{"formula": "alpha-SnSe", "sg": "Pnma", "case": "sheet, 2 ML", "xc": "MS2", "direction-averaged hole mass m_h (harmonic mean) [m_e]": 0.234}
{"formula": "AlSiTe", "sg": "R-3m", "xc": "LDA+SOC", "direction-averaged hole mass m_h (harmonic mean) [m_e]": 0.268}
{"formula": "SnSi6Ge5", "sg": "P1", "xc": "DFT (PBEsol)", "remark": "doubtful: the gap is so narrow that the bands may be inverted", "direction-averaged hole mass m_h (harmonic mean) [m_e]": 0.303}
{"formula": "Sb2Si3S9", "sg": "P63/m", "xc": "r2SCAN meta-GGA", "direction-averaged hole mass m_h (harmonic mean) [m_e]": 1.935}
{"formula": "In2Rb2Se3S", "sg": "Pm", "xc": "DFT (PBEsol)", "remark": "doubtful", "direction-averaged hole mass m_h (harmonic mean) [m_e]": 0.632}
{"formula": "CdI2-type CaI2", "case": "sheet, layer count 1", "xc": "r2SCAN+D3(BJ)-ATM", "direction-averaged hole mass m_h (harmonic mean) [m_e]": 0.594}
{"formula": "AlGa4Sc3As8", "sg": "Pm", "xc": "r2SCAN meta-GGA", "remark": "doubtful", "direction-averaged hole mass m_h (harmonic mean) [m_e]": 0.236}
{"formula": "HgMnRb2Cl6", "sg": "Fm-3m", "xc": "HISS", "remark": "not the ground state; doubtful", "direction-averaged hole mass m_h (harmonic mean) [m_e]": 0.492}
{"formula": "Cu3Na3P2S8", "sg": "P1", "xc": "DFT (PBEsol)", "remark": "doubtful", "direction-averaged hole mass m_h (harmonic mean) [m_e]": 1.260}
{"formula": "SnCa6SiNF", "sg": "F-43m", "xc": "r2SCAN meta-GGA", "direction-averaged hole mass m_h (harmonic mean) [m_e]": 0.104, "median of the optical transition energies [eV]": 2.441}
{"formula": "Sn2Ag4SrBaS4Se4", "sg": "P2", "xc": "r2SCAN meta-GGA", "direction-averaged hole mass m_h (harmonic mean) [m_e]": 0.400, "ΔE_mix vs. C2 BaAg2SnS2Se2 and C2 SrAg2SnS2Se2 [meV/atom]": -0.406}
{"formula": "MnFrBr3", "sg": "P63/mmc", "xc": "r2SCAN meta-GGA", "remark": "not the ground state; doubtful", "direction-averaged hole mass m_h (harmonic mean) [m_e]": 1.286}
{"formula": "Cd4TeS2Se", "sg": "Cm", "xc": "OFR2", "direction-averaged hole mass m_h (harmonic mean) [m_e]": 0.275, "ΔE_mix vs. Cm Cd4S3Se and Cm Cd4Te3Se [meV/atom]": 19.07}
{"formula": "VNICl3", "sg": "P-1", "xc": "rVV10", "remark": "doubtful", "direction-averaged hole mass m_h (harmonic mean) [m_e]": 1.959}
{"formula": "Al3In2P4As", "sg": "Imm2", "xc": "DFT (PBEsol)", "direction-averaged hole mass m_h (harmonic mean) [m_e]": 0.388}
{"formula": "Al2GaInB2P6", "sg": "P1", "xc": "TASK", "direction-averaged hole mass m_h (harmonic mean) [m_e]": 0.299}
{"formula": "MgLa2SiO6", "sg": "I4/m", "xc": "WC", "direction-averaged hole mass m_h (harmonic mean) [m_e]": 1.436}
{"formula": "Pb2Sb2O4ICl", "sg": "Amm2", "xc": "AM05", "direction-averaged hole mass m_h (harmonic mean) [m_e]": 2.363, "ΔE_mix vs. Cmcm PbSbO2I and Cmcm PbSbO2Cl [meV/atom]": 13.57}
{"formula": "PtHf3S8", "sg": "P2/m", "xc": "r2SCAN+D3(BJ)", "remark": "doubtful", "direction-averaged hole mass m_h (harmonic mean) [m_e]": 0.686}
{"formula": "In3P2As", "sg": "C2", "xc": "DFT (PBEsol)", "remark": "doubtful: the gap is so narrow that the bands may be inverted", "direction-averaged hole mass m_h (harmonic mean) [m_e]": 0.054}
{"formula": "PbBa2SrTe4", "sg": "P2/m", "xc": "DFT-LDA", "direction-averaged hole mass m_h (harmonic mean) [m_e]": 0.533}
{"formula": "InRbSe2", "sg": "C2/m", "xc": "DFT (PBEsol)", "remark": "doubtful", "direction-averaged hole mass m_h (harmonic mean) [m_e]": 0.526}
{"formula": "RhTeBr", "sg": "R3m", "xc": "rVV10", "direction-averaged hole mass m_h (harmonic mean) [m_e]": 0.905, "isotropic shear modulus μ (Hill approximation) [GPa]": 15.44, "Young's modulus (Voigt–Reuss–Hill average) [GPa]": 40.47, "C11 [GPa]": 84.53, "C12 [GPa]": 34.79, "C13 [GPa]": 17.87}
{"formula": "SrMnF6", "sg": "R-3m", "xc": "DFT (PBEsol)", "remark": "doubtful", "direction-averaged hole mass m_h (harmonic mean) [m_e]": 5.119}
{"formula": "Al5Sc3Y16O36", "sg": "P1", "xc": "r2SCAN meta-GGA", "remark": "doubtful", "direction-averaged hole mass m_h (harmonic mean) [m_e]": 4.746}
{"formula": "Al2RbKAs2O", "sg": "P-1", "xc": "r2SCAN meta-GGA", "remark": "doubtful", "direction-averaged hole mass m_h (harmonic mean) [m_e]": 0.480}
{"formula": "GaInSTe", "sg": "R3m", "case": "sheet, 2 ML", "xc": "r2SCAN+D3(BJ)", "direction-averaged hole mass m_h (harmonic mean) [m_e]": 2.863}
{"formula": "BiSc3S6", "sg": "P21/m", "xc": "r2SCAN meta-GGA", "direction-averaged hole mass m_h (harmonic mean) [m_e]": 0.762}
{"formula": "La3NOS2", "sg": "C2/m", "xc": "vdW-DF", "remark": "doubtful", "direction-averaged hole mass m_h (harmonic mean) [m_e]": 3.111}
{"formula": "Cu3Na3P2Se2S6", "sg": "P1", "xc": "r2SCAN meta-GGA", "remark": "doubtful", "direction-averaged hole mass m_h (harmonic mean) [m_e]": 1.121}
{"formula": "ZrCu2S3", "sg": "C2/m", "xc": "r2SCAN+D3(BJ)-ATM", "remark": "doubtful", "direction-averaged hole mass m_h (harmonic mean) [m_e]": 1.043}
{"formula": "BiSBr", "sg": "P21/m", "xc": "r2SCAN+D3(BJ)", "direction-averaged hole mass m_h (harmonic mean) [m_e]": 1.770}